Computed values

## rhombohedral VWTa2C4 in R-3m
OFR2 results
R at 589 nm: 51.66 %
n at 589 nm: 2.506
k at 589 nm: 2.906
n at 193 nm: 2.127
k at 193 nm: 2.372